Simulation summary

Task: estimate the RPBE//rev-vdW-DF2 result for atomic Ni adsorbed on Ni-terminated δ-Ni2Si(100) (axes b < a < c) precovered with 8.6 SiCl per nm² (1.05 nm² cell) (remark: the same calculation in rev-vdW-DF2 missed its lab check on clean surfaces; the layer rearranges into a lower form than its reference).
Answer: ΔE_form vs. Ni(s) -0.37 eV and shift in adsorption energy vs. the clean surface (positive if weaker) -0.30 eV

Q: What does r2SCAN on r2SCAN+rVV10 geometries give for a surface W atom (bonded to H and 10 W, and to I of the adsorbate; 0.1 Å above the adsorbate-free surface's top heavy atom) beside reacted HI (split into I (on W) and H (on W)) on bare W(110) surface (coverage 0.88 per nm²) (remark: other products may be lower)?
A: The initial-state Bader charge of W (no core hole) is 0.20 e and the Bader charge of W with the core hole (hole charge included) is -0.37 e.

Task: estimate the rev-vdW-DF2 result for a parallel bilayer of MgCl2 on GaS in AbbA AbC stacking (sites lettered from the bottom, anions in capitals, strained to a common lattice) (remark: not checked against measurements).
Answer: stacking energy ΔE referenced to AbbA BcA 49.73 meV per unit cell, interlayer distance between facing atomic planes 3.683 Å and potential step ΔV (upper minus lower vacuum) 46.8 mV

Q: What does GGA-PBEsol give for randomly placed Sb atoms on Al sites in CuAl2 (I4/mcm) (2.9 per 100 lattice sites, or 4% of the Al sites)?
A: The atomic RMSD from ideal lattice sites is 0.06 Å and the maximum principal strain of any cell against the equal-volume ideal crystal, uncertainty up to 2 percentage points is 0.8 %.

Q: What does transition-state theory on rev-vdW-DF2//r2SCAN+rVV10 give for the reaction SiH3CH3(g) + H* → SiH2CH3* + H2(g) (exchange with a surface group; the two bonds swap partners) at a surface Ge atom on H-covered Ge(110) (1.36 nm² cell) (remark: not checked against measurements)?
A: The log₁₀ of the rate of crossing the barrier from the gas, per free site, in s⁻¹, at p = 1 Torr and T = 300 °C is -14.9, the log₁₀ of the rate of crossing the barrier from the gas, per free site, in s⁻¹, at p = 1 Torr and T = 400 °C is -12.2, the log₁₀ of the rate of crossing the barrier from the gas, per free site, in s⁻¹, at p = 1 Torr and T = 500 °C is -10.3 and the log k (base 10, s⁻¹) referenced to the adsorbed state, T = 300 °C is -6.3.

Q: What does HSE06 hybrid DFT give for rhodium at the indium position in ZB InP (net spin 0 μB at charge +2 and 1 μB at charge +1) (remark: such values missed their lab check)?
A: The E_rel (q = +2, from the q = +1 geometry) is 0.18 eV, the mean number of phonons emitted (Huang–Rhys factor) on relaxing in charge state +2 from the charge +1 geometry is 12, the effective phonon energy ħΩ in charge state +2, along the +2/+1 configuration coordinate is 14 meV, the E_rel (q = +1, from the q = +2 geometry) is 0.20 eV, the mean number of phonons emitted (Huang–Rhys factor) on relaxing in charge state +1 from the charge +2 geometry is 12 and the effective phonon energy ħΩ in charge state +1, along the +2/+1 configuration coordinate is 15 meV.

Task: estimate the r2SCAN on r2SCAN+rVV10 geometries result for a free-standing HfO₂ slab (parent phase: polar orthorhombic Pca21, orientation: (111), cation layers: 6) (polar axis c, 1×2 cell, with 2 × (OH⁻ added on the positive face and H⁺ added on the negative face), doped with 2 Y for Hf and 1 O vacancy per 90 Å² cell, dopants in the outermost cation layer at the polarization's positive face) (remark: the same calculation in r2SCAN+rVV10 missed its lab check).
Answer: dopant segregation energy E_seg referenced to the film's middle layers (negative when segregation is favoured) -1.734 eV per Y

Q: What does PBE0-D3(BJ)/SMD//B3LYP-D4 give for the aqueous cleavage of the Si-N bond of Si(NH2)3-N(SiH3)2 (a cluster model of silicon nitride) by water (helped by H3PO4) (3 further explicit waters, etchant at 1 mol/L, an alternative to the lowest path found, associative path) (remark: this method missed its lab check; ωB97M-V's Si-N barriers are far below those from measured etch rates)?
A: The activation free energy at 25 °C (largest rise from the reactants or any earlier minimum) is 61.6 kJ mol⁻¹.

Q: What does HSE06 hybrid DFT give for an O vacancy near the interface of amorphous La2O3 on amorphous HfO2 (1.2 Å into the amorphous La2O3 from interface 1, at a site bonded to 1 Hf + 3 La) (remark: one site in one model; includes a wider rearrangement of the stack; not converged with the cell's size; a lower structure may be missing; this method missed its lab check)?
A: The effective correlation energy U (negative for negative-U behavior), charge state +1 is 0.25 eV.

Q: What does r2SCAN+rVV10 give for a Co atom (in C12H10Co2O6; bonded to 4 C and Co, and to 2 Mo of the surface) of reacted dicobalt hexacarbonyl tert-butylacetylene (rearranged) on Mo(110) with one threefold-site O atom per two top-layer Mo atoms (2×1 periodicity) (coverage 0.55 per nm²) (remark: other products may be lower)?
A: The length of the shortest cobalt–carbon bond is 1.74 Å, the d_max(Co–C) is 1.98 Å, the cobalt–cobalt bond length is 2.55 Å, the min. Co-Mo bond length (to surface) is 2.88 Å, the longest adsorbate–surface Co–Mo bond is 2.98 Å and the height h above the top non-H atom of the adsorbate-free slab is 1.5 Å.

Q: What does RPBE on r2SCAN geometries give for an added Sb atom in a-W₆₄B₂₀N₁₆ (relaxed from the largest voids, mean over sites) (remark: not checked against measurements; a learned potential made the glass; the glass settled further at some sites)?
A: The solution energy referenced to bulk Sb is 2.34 eV.

Task: estimate the r2SCAN meta-GGA result for a Ga atom (bonded to 4 O; 3.75 Å from the defect) at an O vacancy holding one H (charge +1; as H on metal; the missing O was bonded to 2 In and 1 Ga; nearest metals In at 2.1 Å, In at 2.3 Å, Ga at 2.7 Å, Zn at 3.0 Å and Ga at 3.2 Å) in amorphous In-Ga-Zn oxide (In:Ga:Zn = 2:1:3) (remark: not checked against measurements; a learned potential made the glass; includes a lasting rearrangement of the glass; without the cell's charged background, about 0.2 eV higher per unit of positive charge; with the core hole its sign may differ).
Answer: Ga 1s binding energy shift without final-state effects, relative to the Ga average in the defect-free film -0.14 eV and initial-state Ga 1s core-level binding energy shift relative to the same atom in the defect-free structure 0.00 eV